Simulation summary

Calculations on an In atom (bonded to 6 O; 2.65 Å from the defect) at interstitial H (charge +1; as a hydroxyl; nearest metals Zn at 2.5 Å, In at 2.6 Å, In at 2.6 Å, In at 2.7 Å and In at 3.1 Å) in amorphous indium zinc oxide with an atomic In:Zn ratio of 1:1 with r2SCAN meta-GGA (remark: not checked against measurements; a learned potential made the glass; includes a lasting rearrangement of the glass; without the cell's charged background, about 0.2 eV higher per unit of positive charge; with the core hole its sign may differ) yield an initial-state In 1s core-level shift (CLS) from the mean In binding energy in the defect-free film of -0.03 eV and an In 1s binding energy shift without final-state effects, relative to the same atom in the absence of the defect of 0.10 eV.
With r2SCAN+rVV10, we obtain for initially bare bixbyite Y2O3(111), after adsorbing 1.5 HBr per nm² (1.94 nm² cell) a Q_Bader (mean, before modification) of surface O that ends up bonded to 1 added H of -1.44 e, a mean net atomic charge (Bader) after modification, surface O with 1 added H neighbors of -1.36 e, an initial mean bond distance to back-bonded Y neighbours, intact bonds, for surface O that takes up 1 added H of 2.198 angstrom and an average backbond length to Y after the modification for surface O bound to 1 of the added H (intact backbonds only) of 2.413 angstrom.
Calculations on the band of the antisymmetric W-F stretch of F bonded to Ru and W (one mode per cell) at the reacting site after the step WF5* → WF4* + F* (earlier: WF6 dissociates at its bond to F) on uncovered (0001) face of ruthenium (1.0 nm² cell) with DFT (PBEsol) (remark: the product may have lower forms) yield an average length of the stretching bonds of 1.940 angstrom.
Calculations on O at a vacancy of Pd near Pd on Al's site in Pd2Al3 [No. 164] (replacing one 2d Al atom) with LAK + defect scattering theory (remark: not checked against measurements) yield a direction-averaged residual resistivity per atomic percent in the dilute limit of 29.1 μΩ cm per at.%.
With optB86b-vdW on r2SCAN geometries, we obtain for the Li_Si defect in RhSi [No. 62] (rich limits set by the pure elements or spontaneous vacancies, ignoring other compounds) (remark: not checked against measurements) a dissolution energy of Li from bulk Li (Rh-rich) of 0.01 eV and a dissolution energy of Li from bulk Li (Si-rich) of 1.58 eV.
With r2SCAN+rVV10 on rescaled rev-vdW-DF2 geometries, we obtain for atomic S on the Pt(111) surface (2.1 S atoms/nm², most stable site) (remark: the same calculation in rev-vdW-DF2 missed its lab check on pure metals) an adsorption energy of S relative to H2S(g) − H2(g) (negative = exothermic) of -2.16 eV.
Calculations on the band of the skeletal bend at CH bonded to two C and two Mo (mixed with the Mo-C stretch of CH bonded to two C and Mo; the lower in wavenumber of 2 such; 2 modes per cell) at the reacting site after the step aniline → NHPh* + H* (aniline dissociates at a bond to H) on bare Mo(110) (1.1 nm² cell) with r2SCAN+rVV10 (remark: such values missed their lab check in r2SCAN+rVV10; the product may have lower forms) yield an intensity-weighted band centre (harmonic) of 519 cm^-1 and a harmonic band position after H → D exchange of 509 cm^-1.
Calculations on an O vacancy with added F (charge 0; spin moment 1 μB; 1.0 Å into the amorphous SiO2 from the interface at the Si face (0001) of 4H-SiC; nearest its centre are F at 0.1 Å, Si at 1.7 Å and Si at 2.2 Å) in a stack of 4H-SiC with SiO2 films on its polar faces with PBEsol on HSE06 geometries (remark: atoms' shifts narrowly missed their lab check; one small model of the interface) yield an initial-state O 1s BE with the defect minus that without it, for one atom 3.5 Å from the defect center of 0.08 eV and a mean initial-state Si 2p core-level shift (CLS) in binding energy due to the defect for 2 atoms at 3.7 Å from its centre of 0.04 eV.
Calculations on the Si knock-on in SiO2 (α-quartz structure, bonded to 4 O, 180-atom cell at 0 K, kicked along [-0.41 0.18 0.24 -1], 51° from pointing at a bonded neighbour, on a line that passes 1.2 Å from the O atom 1.1 Å ahead) with r2SCAN molecular dynamics yield a greatest distance of the primary recoil atom from its original site for an initial kinetic energy of 32.6 eV of 3.63 angstrom, a greatest distance of the primary recoil atom from its original site for an initial kinetic energy of 35.7 eV of 5.72 angstrom, a greatest distance of the primary recoil atom from its original site for an initial kinetic energy of 39.1 eV of 7.22 angstrom and a greatest distance of the primary recoil atom from its original site for an initial kinetic energy of 42.8 eV of 7.89 angstrom.
With r2SCAN+rVV10, we obtain for the band of the bend of OH bonded to two Al (mixed with the bend of OH bonded to two Al and Ru; the lower in wavenumber of 2 such; one mode per cell) at the reacting site after the step O-H* + Ru(EtCp)2 → O-Ru(EtCp)* + EtCpH on hydroxylated α-Al2O3(0001) with a bridging OH density of 15.3 nm⁻² (1.4 nm² cell) (remark: the product may have lower forms; less sure, as it couples to atoms that were held) an assigned motion's contribution to the vibrational band of 40 %.
With rev-vdW-DF2, we obtain for a bilayer of GaSe-type GaInSe2 (Se-In-Ga-Se from the bottom) on SnSe2 in AbC CaaC stacking (sites lettered from the bottom, anions in capitals, strained to a common lattice) (remark: not checked against measurements; sensitive to the choice of valence shells) an energy relative to AbC AbbA stacking of 87.33 meV per unit cell and a perpendicular distance between facing atomic planes of neighbouring layers of 3.758 angstrom.
With r2SCAN meta-GGA, we obtain for the Re_Zr defect in monoclinic ZrO2 (charge +3) (remark: such values missed their lab check) a ΔEB(O 1s) w.r.t. perfect bulk (initial-state approx., 1 atom, 1.8 Å from defect center) of 2.56 eV, an initial-state chemical shift of the oxygen 1s binding energy, referenced to the perfect host, for the atom with the 3rd highest value among 3 distinct kinds located 1.9 Å from the centre of the defect of 1.74 eV, an initial-state ΔEB(O 1s) w.r.t. perfect crystal (one atom at r = 1.9 Å from defect center, 2nd highest value of 3 site types at this r) of 1.93 eV, an oxygen 1s initial-state core-level shift (CLS) in binding energy with respect to the pristine crystal, for the one atom with the highest value among 3 inequivalent types 1.9 Å from the center of the defect of 2.11 eV, a ΔEB(O 1s) w.r.t. perfect bulk (initial-state approx., 1 atom, 2.0 Å from defect center) of 1.42 eV and an initial-state O 1s ΔBE referenced to the defect-free host (1 atom, distance to defect center 2.2 Å, algebraic minimum over 2 nonequivalent sites at that distance) of 0.79 eV.
Calculations on the recoil ejection of GeF2 from the surface of germanium (100) (clean p(2×2) asymmetric-dimer starting surface, HF uptake 6.3 nm⁻²) (kick along the outward normal to the group GeF2 as a whole, which has 2 Ge-Ge bonds to the surface and whose Ge lies 3.38 Å below the highest atom, 1.28 nm² cell at 0 K, one trajectory after a recoil of 3.928 eV) with r2SCAN molecular dynamics yield a F_restoring on GeF2 at t = 391.3 fs of 0.07 eV/Å, a F_restoring on GeF2 at t = 470.8 fs of 0.11 eV/Å and a F_restoring on GeF2 at t = 557.8 fs of 0.04 eV/Å.
With HSE06 ΔSCF on r2SCAN+rVV10 geometries, we obtain for an N atom (bonded to 2 C and Zr) of intact adsorbed ZrCp(NMe2)3 on bare amorphous InGaZnO4 (coverage 0.86 per nm²) (remark: not checked against measurements; one small patch, and a learned potential made the glass; at best metastable, as a reacted form is lower) a core-electron binding-energy shift, N 1s, relative to N bonded to 2 C and Zr in ZrCp(NMe2)3 gas, averaged over 3 such sites of 0.54 eV.
With r2SCAN with a full core hole, we obtain for an O atom (neighbours In at 2.04 Å (which has 6 O), In at 2.07 Å (5 O), In at 2.18 Å (6 O)) in amorphous InGaZnO_x (In/Ga/Zn molar ratio 4/1/1) (defect-free, quenched sample 6, 1 eV broadening, energy scale calibrated to ZnO's measured peak) (remark: such values missed their lab check; a learned potential made the glass) a photon energy at which the O K-edge absorption cross section first reaches 0.25 Mb of 531.27 eV, a spectral centroid Ec of the oxygen K-edge absorption in the range 528 to 548 eV of 537.82 eV, an oxygen K-edge absorption peak energy (1st of 2 peaks) of 533.2 eV and an O K-edge XAS peak position (peak 2 of 2) of 539.7 eV.
Calculations on the first transition state in the aqueous cleavage of the Si-C bond of Si(OH)3-CH3 (a cluster model of a low-k organosilicate) by F⁻ (4 further explicit waters, etchant at 1 mol/L, associative path; at this point: Si-F forms) with ωB97M-V/SMD//B3LYP-D4 yield a Wiberg bond index of the Si–C bond to the leaving group of 0.79, an IAO charge on the central Si atom of 1.82 e, a q_IAO(leaving C) of -0.93 e and a bond order (Wiberg) of the nascent Si–F bond of 0.19.
With r2SCAN meta-GGA, we obtain for mode I cleavage on (10-10) in TaN [No. 189] (ε-phase structure, cut between atomic planes 1.50 Å apart, with Ta and N outermost on one side and Ta on the other) (remark: r2SCAN probably overstates the clean faces' magnetism) a cleavage stress σ at an opening of 1.05 Å (unrelaxed) of 37.4 GPa, a cleavage stress σ at an opening of 1.4 Å (unrelaxed) of 21.5 GPa, a cleavage stress σ at an opening of 1.9 Å (unrelaxed) of 8.27 GPa, a cleavage stress σ at an opening of 2.6 Å (unrelaxed) of 3.61 GPa and a cleavage stress σ at an opening of 3.6 Å (unrelaxed) of 1.46 GPa.
With r2SCAN meta-GGA, we obtain for Au migration by the interstitial mechanism in wurtzite ZnO [P63mc] (path: the lowest for long-range travel, charge +1) (remark: a rival form or path lies close; not checked against measurements) a ΔVm (> 0 if the migration barrier rises under compression) of -0.2 Å³, a slope of migration energy vs. tensile biaxial strain in the (001) plane of -44 meV/%, a min. dE_m/dε over orientations (uniaxial stress ∥ [100], tensile ε > 0) of -25 meV/% and a (∂Em/∂ε)_max over orientations, uniaxial stress along [100], tension positive of 0 meV/%.
With HSE06 hybrid DFT, we obtain for S on O's site next to Zr on Hf's site in monoclinic HfO2 [P21/c] (in its lowest form at each charge) (remark: not checked against measurements) a relaxation volume (charge state -1, electron reservoir at the VBM) of 7.0 Å³ and a relaxation volume of the defect with charge -1, electron chemical potential at the CBM of 6.9 Å³.
With r2SCAN ΔSCF, we obtain for the (C_N–V_N) defect complex in sinoite (Si2N2O) (charge +2, atom: C with 3 Si at 1.70 to 1.81 Å, part of the defect) (remark: such values missed their lab check) a C 1s core-level shift with respect to C_N in the -1 charge state of 3.09 eV, an initial-state C 1s binding-energy shift with respect to the C_N defect with charge -1 of 3.49 eV and a core-hole screening contribution to the C 1s binding-energy shift with respect to substitutional C_N with charge -1 of -0.40 eV.
With harmonic transition-state theory on r2SCAN+rVV10//rev-vdW-DF2, we obtain for the reaction Ti(CH3)Cl3* → Ti(CH3)Cl2* + Cl* on Si/Ti-terminated Ti5Si3(0001) (remark: the same calculation in rev-vdW-DF2 missed its lab check on barriers; run without spin, with rev-vdW-DF2's change with spin added; the program warned about an electronic state; it probably has a faster way to split) a log10(k1/s⁻¹), forward step, T = 200 °C of 11.4, a log10(k1/s⁻¹), forward step, T = 300 °C of 11.7, a log10(k1/s⁻¹), forward step, T = 400 °C of 11.8, a log10 of the reverse rate coefficient in s⁻¹ per surface site at 300 °C, for unit coverages of the reacting species of -6.0 and a log10 of the reactive sticking coefficient at 300 °C of 0.0.
With r2SCAN+rVV10//rev-vdW-DF2, we obtain for chlorine loss from adsorbed SiHCl3 (SiHCl3* → SiHCl2* + Cl*) on the Si-terminated C54-TiSi2(111) slab carrying 8.8 preadsorbed CH3/nm² (1.36 nm² cell) (remark: the same calculation in rev-vdW-DF2 missed its lab check on clean surfaces' barriers; the surface itself rearranges; the layer rearranges into a higher form than its reference, and a lower one may exist; may include a further rebuilding of the surface; a lower path may have been missed) an activation energy (Ea) relative to the adsorbed reactant state of 2.36 eV and an Ea,app (from the gas-phase reactant) of 1.96 eV.
With DFT (PBEsol), we obtain for anti-site disordering in TiSi [No. 62] (long-range order parameter 0.75, where 1 is ordered and 0 random, begun with parallel moments) (remark: the lattice partly rebuilt itself on relaxing; a cell changed shape, which a film might not allow; relaxed without spin) a smallest nearest-neighbour separation between silicon atoms of 2.30 angstrom, a shortest Si–Ti distance of 2.37 angstrom and a smallest nearest-neighbour separation between titanium atoms of 2.46 angstrom.
With r2SCAN meta-GGA, we obtain for an O vacancy near the interface of Al2O3 on As-terminated In0.5Ga0.5As(001) (1.3 Å into the amorphous Al2O3 from interface 2, the lower As-terminated (001) face of In0.5Ga0.5As against Al2O3, at a site bonded to 3 Al) (remark: one site in one model; includes a wider rearrangement of the stack; not converged with the cell's size; a lower structure may be missing; the same calculation in HSE06 missed its lab check) a +2/0 trap level above the In0.5Ga0.5As valence band edge of 0.10 eV.
With r2SCAN with a full core hole, we obtain for a hydroxyl's O at interstitial H (charge +1) in amorphous indium zinc oxide with an atomic In:Zn ratio of 1:2 (remark: such values missed their lab check; a learned potential made the glass; some sites aren't minima in HSE06; some sites include a lasting rearrangement of the glass) an O K-edge absorption onset shift relative to the same atom without the defect, maximum over 27 sites of 2.20 eV, a SD (1σ) of the shift in O K-edge XANES onset energy over 27 sites of 0.32 eV, a ΔE_onset(O K-edge), defect minus pristine at the same atom, mean of 3 sites bonded to 2 In of 1.89 eV, an average defect-induced shift in the oxygen K-edge absorption onset over the 6 sites with 2 In and 1 Zn bonded neighbours, each referenced to the same atom without the defect of 1.71 eV, an average defect-induced shift in the oxygen K-edge absorption onset over the 9 sites with 1 In and 2 Zn bonded neighbours, each referenced to the same atom without the defect of 1.77 eV and a ΔE_onset(O K-edge), defect minus pristine at the same atom, mean of 6 sites bonded to 3 Zn of 1.70 eV.
Calculations on a Ga atom (bonded to 4 O; 3.88 Å from the defect) at an O vacancy with one H 3.6 Å away (charge -1; as H on metal; the missing O was bonded to 3 In and 1 Ga; the metals nearest to the vacant site are Zn at 1.5 Å, Ga at 1.6 Å, In at 2.5 Å, Zn at 2.8 Å and Zn at 3.5 Å) in amorphous InGaZnO_x (In/Ga/Zn molar ratio 3/1/2) with HSE06 on r2SCAN geometries (remark: such values missed their lab check; a learned potential made the glass; it may ionize in a larger cell; metals trap two of the electrons, and in HSE06 such forms are almost never as stable as charge +1) yield a ⁷¹Ga C_Q of 12.5 MHz.
Calculations on parallel-stacked bilayer ZnBr2 of CdI2 type with AbC–AbC layer sequence (sites lettered from the bottom, anions in capitals) with DFT-LDA (remark: not checked against measurements) yield a perpendicular distance between facing atomic planes of neighbouring layers of 3.140 angstrom, a rigid-layer shear mode frequency of 14.0 cm^-1 and an out-of-plane rigid-layer mode frequency of 28.4 cm^-1.
Calculations on GaN (wurtzite), Be content 4.17% and Ti content 4.17% of cation sites (stress-free, one quasi-random Ga44Be2Ti2N48 cell) with HSE06 on r2SCAN+rVV10 geometries (remark: this method missed its lab check) yield a calculated band gap (counting any defect levels) of 3.41 eV.
With r2SCAN meta-GGA, we obtain for polar orthorhombic (Pca21) Hf0.5Zr0.5O2 with Tm on 12.5% of the cation sites and compensating vacancies on 3.12% of the O sites (stress-free, one quasi-random Hf14Zr14Tm4O62 cell, uniform polarization reversal with the polar and spacer layers swapping roles) (remark: the same calculation in r2SCAN+rVV10 missed its lab check; real films switch at far lower fields) an intrinsic coercive field from max. dE/dP along the path, forward switching of 6.3 MV/cm and an intrinsic Ec from the steepest slope of the path (backward) of 1.2 MV/cm.
With HSE06 hybrid DFT, we obtain for Ti on Hf's site near the interface of monoclinic HfO2(001) on amorphous SiO2 (0.8 Å into the monoclinic HfO2 from interface 2, at a site bonded to 7 O) (remark: one site in one model; one charge is only metastable; a lower electronic state wasn't relaxed; this method missed its lab check) a (-1/-2) charge transition level above the VBM of monoclinic HfO2 of 6.37 eV, a (-1/-2) trap depth below the conduction band of monoclinic HfO2 (EC − ET) of -0.69 eV, a (-1/-2) charge transition level above the VBM of amorphous SiO2 of 6.99 eV and an E_CBM(a-SiO2) − ε(-1/-2) of 0.49 eV.
With transition-state theory with Eckart tunneling on PW6B95-D3(BJ)//ωB97X-D3(BJ), we obtain for the homogeneous gas-phase protolytic reaction between TaBr2I3 and HI producing TaBrI4 and HBr (remark: the same calculation in ωB97M-V missed its lab check on rates) a log₁₀[k∞(100 °C)/(cm³ molec⁻¹ s⁻¹)] of -16.4, a log₁₀[k∞(200 °C)/(cm³ molec⁻¹ s⁻¹)] of -15.8, a log₁₀[k∞(300 °C)/(cm³ molec⁻¹ s⁻¹)] of -15.3 and a log₁₀[k∞(400 °C)/(cm³ molec⁻¹ s⁻¹)] of -15.0.
With HSE06 hybrid DFT, we obtain for the Fe_Ta defect in orthorhombic SrBi2Ta2O9 [No. 36] (remark: this method missed its lab check) a highest stable charge q of 3 e and a lowest stable charge state q of -3 e.